Crystal; System; Method; Remark; H-O distance at the transition state (a bond that the reaction forms) [Å]; S-Si distance at the transition state (a bond that the reaction forms) [Å]; S-H distance at the transition state (a bond that the reaction breaks) [Å]; O-Si distance at the transition state (a bond that the reaction breaks) [Å]; Lower bound on the transition state's imaginary frequency [cm-1]
amorphous SiO₂ surface with an OH density of 4.1 nm⁻²; "reaction MeSH → SMe* + H* (by S-H scission, opening one of the surface's Si-O bonds; MeSH = methanethiol), 1.45 nm² of surface per supercell"; r²SCAN+rVV10; "one patch of a glass that a learned potential made; the slab has a lower form"; 1.22; 2.31; 1.61; 1.86; 973